B3LYP-D4/C-PCM gives the first intermediate in the aqueous cleavage of the Si-O bond of Si(OH)3-OSi(OH)3 (a cluster model of SiO2) by acid hydrolysis with H3O⁺ (4 further explicit waters, etchant at 1 mol/L, associative path; at this point: adduct) a Si-O distance (bond to the leaving group) of 1.636 Å.
ωB97X-D3(BJ) gives the product complex of the gas-phase reaction Si(OCH3)3(CH2CH2CH3) + Si(OH)2(OSiH3)2 → Si(OCH3)2(CH2CH2CH3)(OSi(OH)(OSiH3)2) + CH3OH (singlet; second reactant: a molecular model of a geminal silanol; surface modeled: silica) a Si-O distance (bond that the reaction breaks) of 3.51 Å, a Si-O Mayer bond order (bond that the reaction breaks) of 0.00, a H-O distance (bond that the reaction breaks) of 3.29 Å, a H-O Mayer bond order (bond that the reaction breaks) of 0.00, a Si-O distance (bond that the reaction forms) of 1.63 Å and a Si-O Mayer bond order (bond that the reaction forms) of 1.13.